Within harmonic transition-state theory on RPBE//rev-vdW-DF2, the reaction Ru(CH2CHCHCH2)(PhEt)* → Ru(cyclo[C(CHCH3)CHCHCHCHCH])(CH2CHCHCH2)* + H* on Ru(0001) (PhEt: ethylbenzene) is found to have a log10 of the rate constant of the forward reaction in s⁻¹ at 200 °C of 8.1, a log10 of the rate constant of the forward reaction in s⁻¹ at 300 °C of 9.0, a log10 of the rate constant of the forward reaction in s⁻¹ at 400 °C of 9.7, a log10 of the backward rate constant in site⁻¹ s⁻¹ at 300 °C and unit coverages of 2.2 and a log10 γ at 300 °C, γ = reaction probability per gas-surface collision of -5.5.
Within harmonic transition-state theory on r2SCAN+rVV10//rev-vdW-DF2, SiIN(CH3)2(ads) → SiN(CH3)2(ads) + I(ads) on Si-terminated TaSi2(10-12) (remark: the same calculation in rev-vdW-DF2 missed its lab check on barriers) is found to have a log10 of the rate constant of the forward reaction in s⁻¹ at 200 °C of 7.1, a log10 of the rate constant of the forward reaction in s⁻¹ at 300 °C of 8.2 and a log10 of the rate constant of the forward reaction in s⁻¹ at 400 °C of 9.0.
Within harmonic transition-state theory on optB88-vdW//rev-vdW-DF2, the reaction SiF3I* → SiF2I* + F* on Si-terminated tetragonal MoSi2(112) (remark: the same calculation in rev-vdW-DF2 missed its lab check on barriers; only an estimate, as no saddle converged) is found to have a log10 of the rate constant of the forward reaction in s⁻¹ at 200 °C of 4.4, a log10 of the rate constant of the forward reaction in s⁻¹ at 300 °C of 5.7, a log10 of the rate constant of the forward reaction in s⁻¹ at 400 °C of 6.7, a log10 of the backward rate constant in site⁻¹ s⁻¹ at 300 °C and unit coverages of -3.8 and a log10 γ at 300 °C, γ = reaction probability per gas-surface collision of -6.8.
the reaction RhCl(PF3)* → RhCl* + PF3* on Rh(111) was studied in harmonic transition-state theory on optB88-vdW//rev-vdW-DF2 (remark: the same calculation in rev-vdW-DF2 missed its lab check on barriers), where its log10 of the rate constant of the forward reaction in s⁻¹ at 200 °C equals 8.0, its log10 of the rate constant of the forward reaction in s⁻¹ at 300 °C equals 8.8, its log10 of the rate constant of the forward reaction in s⁻¹ at 400 °C equals 9.4 and its log10 of the backward rate constant in site⁻¹ s⁻¹ at 300 °C and unit coverages equals 10.2.
the H-transfer step from adsorbed CH2NCH2 to the Ir(111) surface, CH2NCH2* → CH2NCH* + H* was studied in harmonic transition-state theory on optB88-vdW//rev-vdW-DF2 (remark: the same calculation in rev-vdW-DF2 missed its lab check on barriers), where its log10 of the rate constant of the forward reaction in s⁻¹ at 200 °C equals 8.5, its log10 of the rate constant of the forward reaction in s⁻¹ at 300 °C equals 9.3, its log10 of the rate constant of the forward reaction in s⁻¹ at 400 °C equals 9.9 and its log10 of the backward rate constant in site⁻¹ s⁻¹ at 300 °C and unit coverages equals 6.2.
Within harmonic transition-state theory on optB88-vdW//rev-vdW-DF2, AlHCl2(ads) → AlCl2(ads) + H(ads) on Al-terminated Al3Ta(110) (remark: the same calculation in rev-vdW-DF2 missed its lab check on barriers) is found to have a log10 of the rate constant of the forward reaction in s⁻¹ at 200 °C of 6.4, a log10 of the rate constant of the forward reaction in s⁻¹ at 300 °C of 7.8, a log10 of the rate constant of the forward reaction in s⁻¹ at 400 °C of 8.7 and a log10 γ at 300 °C, γ = reaction probability per gas-surface collision of 0.0.
the reaction MoO2(acac)2* → MoO2(CH3C(O)CC(CH3)O)(acac)* + H* on Mo(110) precovered with 9.1 H per nm² (1.75 nm² cell, acac: acetylacetonate) was studied in harmonic transition-state theory on rev-vdW-DF2 (remark: this method missed its lab check on clean surfaces' barriers; may be too fast, as any rise to the separated fragments isn't counted), where its log10 of the rate constant of the forward reaction in s⁻¹ at 200 °C equals 8.7, its log10 of the rate constant of the forward reaction in s⁻¹ at 300 °C equals 9.4, its log10 of the rate constant of the forward reaction in s⁻¹ at 400 °C equals 9.9 and its log₁₀ of the reaction probability per gas-surface collision at 300 °C, without blocking by the layer equals 0.0.
Within harmonic transition-state theory on RPBE//rev-vdW-DF2, the reaction CH2CHCCH* → CH2CHCC* + H* on Si-terminated PtSi(011) (axes b < a < c) is found to have a log10 of the rate constant of the forward reaction in s⁻¹ at 200 °C of -8.5, a log10 of the rate constant of the forward reaction in s⁻¹ at 300 °C of -4.7, a log10 of the rate constant of the forward reaction in s⁻¹ at 400 °C of -2.0 and a log10 γ at 300 °C, γ = reaction probability per gas-surface collision of -5.4.
Within harmonic transition-state theory on optB88-vdW//rev-vdW-DF2, CH3OH* → CH2OH* + H* on the Ni/Si-terminated NiSi(010) surface (lattice parameters b < a < c) (remark: the same calculation in rev-vdW-DF2 missed its lab check on barriers) is found to have a log10 of the rate constant of the forward reaction in s⁻¹ at 200 °C of -1.5, a log10 of the rate constant of the forward reaction in s⁻¹ at 300 °C of 0.8, a log10 of the rate constant of the forward reaction in s⁻¹ at 400 °C of 2.5, a log10 of the backward rate constant in site⁻¹ s⁻¹ at 300 °C and unit coverages of -2.2 and a log10 γ at 300 °C, γ = reaction probability per gas-surface collision of -8.3.
Within harmonic transition-state theory on rev-vdW-DF2, Ti(NH3)F2(ads) → Ti(NH3)F(ads) + F(ads) on TiN(100) with mixed N/Ti termination (remark: this method missed its lab check on barriers) is found to have a log10 of the rate constant of the forward reaction in s⁻¹ at 200 °C of -1.8, a log10 of the rate constant of the forward reaction in s⁻¹ at 300 °C of 0.7, a log10 of the rate constant of the forward reaction in s⁻¹ at 400 °C of 2.5 and a log10 of the backward rate constant in site⁻¹ s⁻¹ at 300 °C and unit coverages of 12.1.
AlH2Cl(ads) → AlH2(ads) + Cl(ads) on CoAl(110) with mixed Al/Co termination was studied in harmonic transition-state theory on rev-vdW-DF2 (remark: this method missed its lab check on barriers), where its log10 of the rate constant of the forward reaction in s⁻¹ at 200 °C equals 2.4, its log10 of the rate constant of the forward reaction in s⁻¹ at 300 °C equals 4.1, its log10 of the rate constant of the forward reaction in s⁻¹ at 400 °C equals 5.2, its log10 of the backward rate constant in site⁻¹ s⁻¹ at 300 °C and unit coverages equals 9.3 and its log10 γ at 300 °C, γ = reaction probability per gas-surface collision equals 0.0.
Within harmonic transition-state theory on rev-vdW-DF2, AlCl2F(ads) → AlClF(ads) + Cl(ads) on Al-terminated Al3Ti(110) (remark: this method missed its lab check on barriers) is found to have a log10 of the rate constant of the forward reaction in s⁻¹ at 200 °C of 9.6, a log10 of the rate constant of the forward reaction in s⁻¹ at 300 °C of 10.2, a log10 of the rate constant of the forward reaction in s⁻¹ at 400 °C of 10.6, a log10 of the backward rate constant in site⁻¹ s⁻¹ at 300 °C and unit coverages of 12.2 and a log10 γ at 300 °C, γ = reaction probability per gas-surface collision of 0.0.
the dissociation of adsorbed Ir(CH2CHCH) into adsorbed Ir and adsorbed CH2CHCH on the mixed Al/Ir-terminated IrAl(110) surface was studied in harmonic transition-state theory on r2SCAN+rVV10//rev-vdW-DF2 (remark: the same calculation in rev-vdW-DF2 missed its lab check on barriers), where its log10 of the rate constant of the forward reaction in s⁻¹ at 200 °C equals -0.4, its log10 of the rate constant of the forward reaction in s⁻¹ at 300 °C equals 2.0, its log10 of the rate constant of the forward reaction in s⁻¹ at 400 °C equals 3.7 and its log10 of the backward rate constant in site⁻¹ s⁻¹ at 300 °C and unit coverages equals 10.5.
Within harmonic transition-state theory on r2SCAN+rVV10//rev-vdW-DF2, the reaction SiBrI* → SiBr* + I* on Si-terminated tetragonal WSi2(112) (remark: the same calculation in rev-vdW-DF2 missed its lab check on barriers; the saddle is mainly another motion than the bond's breaking) is found to have a log10 of the rate constant of the forward reaction in s⁻¹ at 200 °C of 11.4, a log10 of the rate constant of the forward reaction in s⁻¹ at 300 °C of 11.5, a log10 of the rate constant of the forward reaction in s⁻¹ at 400 °C of 11.6 and a log10 of the backward rate constant in site⁻¹ s⁻¹ at 300 °C and unit coverages of 8.5.
Within harmonic transition-state theory on r2SCAN+rVV10//rev-vdW-DF2, CH2N(ads) → HCN(ads) + H(ads) on RhAl(110) with mixed Al/Rh termination (remark: the same calculation in rev-vdW-DF2 missed its lab check on barriers) is found to have a log10 of the rate constant of the forward reaction in s⁻¹ at 200 °C of 2.9, a log10 of the rate constant of the forward reaction in s⁻¹ at 300 °C of 4.7, a log10 of the rate constant of the forward reaction in s⁻¹ at 400 °C of 6.0 and a log10 of the backward rate constant in site⁻¹ s⁻¹ at 300 °C and unit coverages of 3.9.
the reaction Ti(N(CH3)2)3(Cp)* → Ti(N(CH3)2)3* + (Cp)* on Si-terminated C54-TiSi2(111) was studied in harmonic transition-state theory on rev-vdW-DF2 (remark: this method missed its lab check on barriers; a much lower path may exist; DFT didn't follow the whole path), where its log10 of the rate constant of the forward reaction in s⁻¹ at 200 °C equals 2.0, its log10 of the rate constant of the forward reaction in s⁻¹ at 300 °C equals 4.0, its log10 of the rate constant of the forward reaction in s⁻¹ at 400 °C equals 5.5 and its log10 γ at 300 °C, γ = reaction probability per gas-surface collision equals -6.3.
the transfer of one hydrogen atom from adsorbed MoH2 to the Mo/N-terminated β-Mo2N(001) surface to leave adsorbed MoH was studied in harmonic transition-state theory on RPBE//rev-vdW-DF2, where its log10 of the rate constant of the forward reaction in s⁻¹ at 200 °C equals 6.2, its log10 of the rate constant of the forward reaction in s⁻¹ at 300 °C equals 7.5, its log10 of the rate constant of the forward reaction in s⁻¹ at 400 °C equals 8.5 and its log10 of the backward rate constant in site⁻¹ s⁻¹ at 300 °C and unit coverages equals 11.7.
CH3C(CH)CH(ads) → CH3C(C)CH(ads) + H(ads) on Si-terminated Mo3Si(110) was studied in harmonic transition-state theory on RPBE//rev-vdW-DF2, where its log10 of the rate constant of the forward reaction in s⁻¹ at 200 °C equals 4.1, its log10 of the rate constant of the forward reaction in s⁻¹ at 300 °C equals 5.5, its log10 of the rate constant of the forward reaction in s⁻¹ at 400 °C equals 6.6 and its log10 of the backward rate constant in site⁻¹ s⁻¹ at 300 °C and unit coverages equals 9.8.
the reaction N(CH3)3* → CH3N(CH2)CH3* + H* on Al-terminated γ-TiAl(110) was studied in harmonic transition-state theory on rev-vdW-DF2 (remark: this method missed its lab check on barriers), where its log10 of the rate constant of the forward reaction in s⁻¹ at 200 °C equals -2.2, its log10 of the rate constant of the forward reaction in s⁻¹ at 300 °C equals 0.4, its log10 of the rate constant of the forward reaction in s⁻¹ at 400 °C equals 2.3, its log10 of the backward rate constant in site⁻¹ s⁻¹ at 300 °C and unit coverages equals 0.1 and its log10 γ at 300 °C, γ = reaction probability per gas-surface collision equals -7.7.
Within harmonic transition-state theory on RPBE//rev-vdW-DF2, the reaction Ti(N(CH3)2)4* → Ti(N(CH3)2)3* + N(CH3)2* on Si-terminated TiSi(210) (axes b < c < a) (remark: the barrier may be too low, as DFT didn't follow the whole path; the reactant is unbound in this method, so this means little) is found to have a log10 of the rate constant of the forward reaction in s⁻¹ at 200 °C of 12.5, a log10 of the rate constant of the forward reaction in s⁻¹ at 300 °C of 12.4 and a log10 of the rate constant of the forward reaction in s⁻¹ at 400 °C of 12.3.